First-principles data

formula, space group, system, method, remark, result
GaScY2N4, "C2/m, #12", "neutral antisite scandium on the gallium sublattice (Sc_Ga), 32-atom supercell, elemental reference states", GGA-PBEsol, -, formation energy -4.02 eV
InTi5, -, "slab cut parallel to the (010) plane, ~12 Å thick, outermost Ti replaced by Nb", HSE12, -, workfunction 4.83 eV
Ga2Al3As2Sb3, R3m, "Sn substituting for Al (next to 3 As and 1 Sb), 1 in 12", PET-MAD-S 1.6 (machine-learned potential), -, substitution energy 0.98 eV
Nb3N2, R-3c, "(10-11) surface, 8.7 Å film", HISS, doubtful: it includes the strain energy of another functional's geometry, surface formation energy 2.56 J/m2
Co2Pt2Ni3, C2/m, "(100) surface, 4.0 Å film", GGA-PBEsol, -, electronic DOS in a window of about ±0.2 eV centered on the Fermi energy 1.358 states/eV per atom; spin polarization near the Fermi level -70.96 %; maximum site-projected spin moment 2.002 μ_B
GaInPAs, "P-4m2, #115", "neutral antisite phosphorus on the arsenic sublattice (P_As), 32-atom supercell, elemental reference states", r²SCAN, -, formation energy -0.05 eV
PtRb3O4, "I4/mmm, #139", "neutral vacant rubidium site (Va_Rb) (8-fold site), 32-atom supercell, elemental reference states", GGA-PBEsol, -, formation energy 3.12 eV
Sn2Ag3Au4(001), "C2/m, #12", 17.1 Å slab, MS1, -, workfunction 4.29 eV
ZnHgSe2, "P-4m2, #115", "neutral antisite mercury on the selenium sublattice (Hg_Se), 32-atom supercell, elemental reference states", LDA, doubtful: it includes the strain energy of another functional's geometry, formation energy 2.77 eV
Ir3PtGe4, Pm, "neutral Ge interstitial, 32-atom cell", r²SCAN, -, electronic DOS in a window of about ±0.4 eV centered on the Fermi energy 0.178 states/eV per atom
ZnAgCaSi2, "I-4m2, #119", "neutral silver interstitial (Ag_i), periodic cell with 25 atoms", GGA-PBEsol, -, electronic DOS in a window of about ±0.4 eV centered on the Fermi energy 0.181 states/eV per atom
Ag2GeSeTe2, "Cm, #8", "germanium-site lead (Pb_Ge), sublattice concentration 1/6", r²SCAN+rVV10, -, substitution energy 0.06 eV
PtMg2Sr(11-20), "R3m, #160", 6.9 Å slab, HSE, -, electronic DOS in a window of about ±0.2 eV centered on the Fermi energy 0.420 states/eV per atom
Ni2ScP2(100), "I4/mmm, #139", 7.4 Å slab, r²SCAN, -, electronic DOS in a window of about ±0.2 eV centered on the Fermi energy 0.487 states/eV per atom
TiAuAl, P63/mmc, -, PET-OMAD-S (machine-learned potential), -, E_f -0.54 eV/atom
Y4PtIn3, P4/mmm, "(110) surface, 7.5 Å film", r²SCAN, -, surface formation energy 0.97 J/m2